Computed values

* insertion MoOCl3(g) + SiF2(g) → MoO(SiClF2)Cl2(g): transition-state theory with Eckart tunneling on PBE0-D3(BJ)//ωB97X-D3(BJ) (remark: the same calculation in ωB97M-V missed its lab check on rates; in ωB97M-V at 300 °C it's limited by collisions, so only an upper bound; overstated, as the saddle lies below the reactants; may be far slower at low pressure) log10 of the rate constant in cm³ molecule⁻¹ s⁻¹ (100 °C, high-pressure limit) -9.5, log10 of the rate constant in cm³ molecule⁻¹ s⁻¹ (200 °C, high-pressure limit) -9.5, log10 of the rate constant in cm³ molecule⁻¹ s⁻¹ (300 °C, high-pressure limit) -9.4, log10 of the rate constant in cm³ molecule⁻¹ s⁻¹ (400 °C, high-pressure limit) -9.4
* diamond(100)-(2×1), with one H on each dimer atom, after replacing 1.0 H per nm² by Cl, 1.01 nm² surface cell: rev-vdW-DF2//r²SCAN+rVV10 (remark: r2SCAN+rVV10 missed its lab check on level shifts) shift of the vacuum level from the unmodified surface (against the potential deep in the slab) 0.39 eV
* reaction Rh(hfac)(CO)2* + H* → Rh(CO)2* + Hhfac* on Rh(111) precovered with 7.6 H per nm², 1.57 nm² cell, Hhfac: hexafluoroacetylacetone (enol), hfac: hexafluoroacetylacetonate: rev-vdW-DF2 (remark: the barrier may be too low, as DFT didn't follow the whole path; DFT didn't follow the whole path) Rh-O distance in the transition state (breaking bond) 3.24 Å, O-H distance in the transition state (forming bond) 0.99 Å, magnitude of the transition state's imaginary frequency (rigid slab) 43 cm-1, net Bader charge on the adsorbate in the transition state -0.78 e, zero-point correction to the forward barrier 0.11 eV
* GaN(0001) with an overlayer of Al2O3, Al atom (bonded to 5 O at 1.82 to 2.05 Å; 2.2 Å from the defect's centre; 2.1 Å into the amorphous Al2O3 from the interface at the Ga face (0001) of GaN) at an O vacancy (charge 0; 1.1 Å into the amorphous Al2O3 from the interface at the Ga face (0001) of GaN) in a stack: r²SCAN ΔSCF on HSE06 geometries (remark: atoms' shifts narrowly missed their lab check; one small model of the interface; the glass has partly ordered; the frozen core made Al's shifts 12% off in test molecules) core-level Al 2p binding-energy shift (relative to the mean line inside the amorphous Al2O3 without the defect) 0.07 eV
* bare Cu(100), ordered monolayer of the carboxylic acid C8H8O2 (R-COOH → RCOO* + ½ H2, R = benzyl), 5.26 molecules per nm², 2 per cell: r²SCAN+rVV10 on rev-vdW-DF2 geometries (remark: this kind of calculation missed its lab check; such changes were mostly too negative) change in work function on coating -0.64 eV
* (2×1) Si(001) with H termination everywhere else, band of the symmetric Ge-H stretch of GeH3 bonded to Ge (one mode per cell) at the reacting site after the step Ge2H6(g) → Ge2H5* + H* (at the two atoms of one dimer (bare Ge and bare Ge)), cell area 2.4 nm²: PBEsol (remark: the product may have lower forms) harmonic wavenumber 2047 cm-1
* reaction OH* → H* + O* on Si-terminated IrSi(011) (axes b < a < c) precovered with 15.3 Si per nm², surface cell area 1.57 nm²: r²SCAN+rVV10//rev-vdW-DF2 (remark: not checked against measurements; the surface itself rearranges; the layer is metastable) reaction energy (each species adsorbed separately) -0.90 eV
* underdense amorphous InGaZnO4 of density 5.53 g/cm³, Ga atom (bonded to 4 O; 3.41 Å from the defect) at an O vacancy holding two H (charge 0; as two H on metals; the missing O was bonded to 3 In and 1 Ga; nearest metals Ga at 1.9 Å, In at 2.3 Å, In at 2.4 Å, In at 2.8 Å and Zn at 3.3 Å): r2SCAN (remark: not checked against measurements; a learned potential made the glass; includes a lasting rearrangement of the glass; with the core hole its sign may differ) initial-state Ga 1s binding-energy shift (relative to its element's mean in the defect-free film) 0.30 eV, initial-state Ga 1s binding-energy shift (relative to the same atom without the defect) -0.02 eV
* (Y, W) co-doped monoclinic ZrO2 (P21/c) with 6.25% Y and 3.12% W on the cation sites, σ = 0, single SQS configuration, Zr29Y2WO64: r²SCAN+rVV10 density 5.943 g/cm³, effective polar phonon frequency 341 cm-1
* amorphous In-Zn oxide (In:Zn = 1:5), O atom (bonded to 4 Zn; 2.76 Å from the defect) at an O vacancy with one H 4.0 Å away (charge -1; as H on metal; the missing O was bonded to 4 Zn; the metals nearest to the vacant site are In at 1.9 Å, Zn at 2.0 Å, Zn at 2.0 Å, Zn at 2.0 Å and In at 3.2 Å): HSE06 on r²SCAN geometries (remark: such values missed their lab check; a learned potential made the glass; it may ionize in a larger cell; metals trap two of the electrons, and in HSE06 such forms are almost never as stable as charge +1) quadrupole coupling C_Q of ¹⁷O -2.19 MHz
* H2 on nickel-terminated δ-Ni2Si(100) (axes b < a < c) with a pre-existing silicon coverage of 13.4 atoms per nm², surface cell area 1.05 nm²: RPBE//rev-vdW-DF2 (remark: the same calculation in rev-vdW-DF2 missed its lab check on clean surfaces; it binds differently on the clean surface) change in adsorption energy from the clean surface (positive if weaker) 0.41 eV
* amorphous indium gallium zinc oxide with an atomic ratio of In:Ga:Zn = 3:1:2, O atom (bonded to 1 In, 1 Ga and 2 Zn; 3.01 Å from the defect) at an O vacancy with one H 4.0 Å away (charge -1; as H on metal; the missing O was bonded to 2 In and 2 Zn; the metals nearest to the vacant site are In at 1.3 Å, In at 1.7 Å, In at 2.8 Å, Zn at 3.8 Å and Ga at 3.8 Å): HSE06 on r²SCAN geometries (remark: such values missed their lab check; a learned potential made the glass; metals trap two of the electrons, and in HSE06 such forms are almost never as stable as charge +1) quadrupole coupling C_Q of ¹⁷O -2.87 MHz
* α-quartz SiO2, B_Si–Ge_Si center, spin magnetic moments of 1 and 0 μB in charge states 0 and -1, respectively: HSE06 transition level above valence band (0/-1) 1.88 eV, transition level below conduction band (0/-1) 5.95 eV
* tetragonal GeO2, point defect Nb_Ge, spin magnetic moments of 0 and 1 μB in charge states +1 and 0, respectively: HISS (remark: such values missed their lab check) emission width at 0 K (electron capture at charge +1) 0.61 eV, emission width at 0 K (hole capture at charge 0) 0.61 eV
* RuTi [Pm-3m], cleavage on the (111) plane, cut between atomic planes 0.89 Å apart, with Ti outermost on one side and Ru on the other: r2SCAN (remark: r2SCAN probably overstates the clean faces' magnetism) traction (at a rigid opening of 0.15 Å) 17.9 GPa, traction (at a rigid opening of 0.3 Å) 29.5 GPa, traction (at a rigid opening of 0.45 Å) 35.9 GPa, traction (at a rigid opening of 0.6 Å) 38.5 GPa, traction (at a rigid opening of 0.66 Å) 38.6 GPa, traction (at a rigid opening of 0.8 Å) 37.6 GPa
* (0001) surface of β-Si3N4 bearing 6.0 NH2 and 6.0 NH per square nanometer, band of the symmetric N-H stretch of NH2 bonded to Si (one mode per cell) at the reacting site after the step N-H* + Hf(NMe2)4 → N-Hf(NMe2)3* + HNMe2, cell area 1.5 nm²: PBEsol (remark: not checked against measurements; the product may have lower forms) infrared intensity (per cell, field normal to the surface) 1.3 km/mol